DFT results

1. CaV3O8 (C2/m): HSE06 calculated Eg 2.5 eV
2. BaSrCa2Si2 (P21/m): r2SCAN magnetic moment 0.0 μB/atom
3. Ni2Pd3B (P4332): r2SCAN (remark: the magnetic order is undecided) magnetic moment 0.3 μB/atom
4. ZnNiSb2O5 (P-1): r2SCAN+U+rVV10 mean atomic volume 15 A^3/atom
5. Bi2Fe2O5 (I4/mmm): r2SCAN+U+rVV10 maximum local magnetic moment 3.27 μB, μ_0M_s 0.00 T, energy by which FM order is favored over the best competing order -36 meV per magnetic atom
6. NbRuSe4 (C2/m): r2SCAN+rVV10 mean atomic volume 22 A^3/atom
7. MnAl2Te4 (P-3m1): HSE06 calculated Eg^dir 1.04 eV
8. zinc-blende GeSi: r2SCAN+rVV10 bulk modulus B 86 GPa
9. TcNi2B2 (C2/m): r2SCAN formation energy -0.3 eV per atom
10. TlH3Br4 (R-3c), (01-12) surface: r2SCAN+rVV10 γ_surf 0.2 J/m^2
11. BaMnTaO5 (P-1): r2SCAN+U maximum local magnetic moment 3.34 μB, μ_0M_s 0.00 T, energy by which FM order is favored over the best competing order -13 meV per magnetic atom
12. Hg3Ti6N5 (P63/mmc): r2SCAN mean atomic volume 12 A^3/atom
13. LiMgVO4 (Cmcm): r2SCAN crystallographic density Dx 3.24 g/cm^3, E_hull (compound itself excluded from the hull) -5 meV per atom, cohesive energy per atom 5.50 eV per atom
14. Fr4MnCl6(001) surface (I4/mmm), spin-paired calculation: r2SCAN+U+rVV10 γ_surf 0.1 J/m^2
15. Ti3O2 (C2/m): r2SCAN+U crystallographic density Dx 4.98 g/cm^3
16. AuWSe3 (P-1), no spin: r2SCAN+rVV10 formation energy -0.4 eV per atom
17. Sc4PtGa3 (Amm2): revTPSS mean atomic volume 19 A^3/atom
18. Mn2CoNi2Si (C2/m): r2SCAN bulk modulus B 157 GPa
19. Ga2GeTe4 (P1): r2SCAN+rVV10 calculated Eg^dir 0.96 eV
20. triberyllium dinitride (R-3m): r2SCAN bulk modulus B 177 GPa
21. Cu5MoO4 (P-1): r2SCAN formation energy -0.9 eV per atom
22. ScNbFe3Al (R3m): r2SCAN crystallographic density Dx 6.36 g/cm^3, E_hull (compound itself excluded from the hull) 40 meV per atom, cohesive energy per atom 4.87 eV per atom, density of states at the Fermi energy 0.82 per eV per atom
23. Ca3LaAlAs4 (Cc): r2SCAN magnetic moment 0.0 μB/atom
24. TaFeAl2 (Cmcm): r2SCAN magnetic moment 0.0 μB/atom
25. LaCo2As3 (Cmcm): r2SCAN+rVV10 formation energy -0.6 eV per atom
26. Sr3CoNbN4 (P21/c): r2SCAN calculated Eg^dir 1.30 eV
27. CaMn(PO4)2 (C2/m): r2SCAN+U crystallographic density Dx 3.41 g/cm^3, E_hull (compound itself excluded from the hull) -2 meV per atom
28. Zn3AlAs3 (P63mc): r2SCAN+rVV10 magnetic moment 0.0 μB/atom
29. Cu2FeF6 (P21/c): HSE06 mean atomic volume 12 A^3/atom
30. Cu6ThO8 (Fm-3m): r2SCAN+U formation energy -1.4 eV per atom
31. Ag2HgZnBr4 (I-42m): r2SCAN mean atomic volume 31 A^3/atom
32. CrSi3 (C2/m): r2SCAN crystallographic density Dx 3.91 g/cm^3, E_hull (compound itself excluded from the hull) 105 meV per atom, cohesive energy per atom 4.47 eV per atom, density of states at the Fermi energy 0.14 per eV per atom